Calculated properties

Calculations on an O vacancy near the Al₂O₃/4H-SiC(0001) interface (5.3 Å into amorphous Al₂O₃ from interface 2 (C face, (0001̄), of 4H-SiC), site bonded to 3 Al) with TASK (remark: one site in one model; not converged with the cell's size; a lower structure may be missing; the same calculation in HSE06 missed its lab check) yield a transition level above valence band of 4H-SiC (+2/0) of 2.05 eV. With DFT (r2SCAN), we obtain for H interstitial near the nitrided SiO₂/4H-SiC interface on the polar faces (1.5 Å into the amorphous SiO2 from interface 1, the Si face, (0001), of 4H-SiC against nitrided SiO2, bonded to 1 C at charge +2, bonded to 1 C at charge -1) (remark: one site in one model; includes a wider rearrangement of the stack; the same calculation in HSE06 missed its lab check) a transition level above valence band of 4H-SiC (0/-1) of 2.40 eV.